Calculated properties

When hexagonal NbC (P6$_{3}$/mmc, No. 194) (constrained to the NbN lattice) is calculated with DFT-PBEsol (remark: without LO-TO splitting), the highest optical phonon frequency at Γ is 752 cm⁻¹.

We ran PBE+U on monoclinic SnCrO$_{3}$ (P2$_{1}$/m, No. 11) and found that its highest spin magnetic moment among all atomic sites is 2.960 Bohr magnetons.

We ran PBE+D3(BJ) on ZrSnSe4 (P-3m1) (+2.4% biaxial strain in the (0001) plane) and found that its atomic volume is 25.6 Å3/atom.

When orthorhombic LaSb$_{2}$ (Cmce, No. 64) is calculated with PET-OMat-S (machine-learned potential), the atomic volume is 30.9 Å3/atom.

When Mg2Sn (Fm-3m) is measured, the band gap is 0.21 eV (antifluorite, 298 K). We ran DFT-HSE06 on antifluorite Mg$_{2}$Sn (Fm-3m, No. 225) and found that its computed band-gap energy is 0.16 eV.

When rhombohedral GeSi$_{3}$C (R3m, No. 160) is calculated with MACE-MPA-0 (machine-learned potential), the ΔE$_{f}$ is 0.32 eV/atom.

We ran vdW-DF2 on 1T-HfSe$_{2}$ (biaxially strained by -0.5% in the (0001) plane) and found that its lowest Γ-point phonon frequency excluding acoustic modes (imaginary reported as negative) is 68.02 cm⁻¹.

We ran DFT-PBE on SnSi7 (P-43m) (-1% biaxial strain in the (001) plane) and found that its ρ is 3.000 g cm⁻³, its mean distance to the closest neighbouring atom is 2.402 Å, its shortest Sn–neighbor distance in the first coordination shell is 2.537 Å, its longest Sn bond length in the first coordination shell is 2.537 Å and its lattice strain perpendicular to the (001) planes is 0.764 %.

When hexagonal WBiI (P-6m2, No. 187) is calculated with DFT (LDA) (remark: doubtful: it includes the strain energy of another functional's geometry), the ΔE$_{f}$ is 0.51 eV/atom.

When cubic AgCuCoGe (F-43m, No. 216) (under 10 GPa pressure) is calculated with DFT-PBEsol (remark: doubtful), the spin polarisation near the Fermi level is -20.15 % and the highest spin magnetic moment among all atomic sites is 0.437 Bohr magnetons.

We ran DFT-PBE on orthorhombic Mn$_{3}$Fe$_{9}$Co$_{4}$ (Pmmm, No. 47) (+1.5% [001] uniaxial strain) and found that its magnetic moment per atom is 2.05 μ_B/atom.

When trigonal YAlBN$_{3}$ (P3m1, No. 156) is calculated with DFT-r2SCAN, the conduction-band effective mass is 0.26 mₑ.

When tetragonal Ti$_{2}$HfCN$_{2}$ (I4/mmm, No. 139) (-1.5% [001] uniaxial strain) is calculated with DFT-PBEsol, the electronic density of states near the Fermi level (within about 0.2 eV) is 0.355 states/eV per atom, the total energy per atom referenced to zero strain is 4.544 meV atom⁻¹ and the stress along the uniaxial loading direction (positive for tension) is -9.776 GPa.

When monoclinic Ge$_{2}$CO$_{6}$ (C2, No. 5) (applied [010]–[100] shear of +4.5%) is calculated with DFT-PBEsol, the direction-averaged hole mass m$_{h}$ (harmonic mean) is 3.561 mₑ, the total energy per atom referenced to zero strain is 2.390 meV atom⁻¹ and the shearing stress is 1.554 GPa.

When trigonal InScAl$_{2}$N$_{4}$ (P3m1, No. 156) is calculated with DFT-HSE06, the computed band-gap energy is 2.68 eV.

Experiment gives Te (P3121) a bulk modulus of 23 GPa (298 K, isothermal). When trigonal Te is calculated with LAK (remark: doubtful: it relaxed to a cell whose proportions differ from the given one's by over 8%), the bulk modulus K is 14 GPa.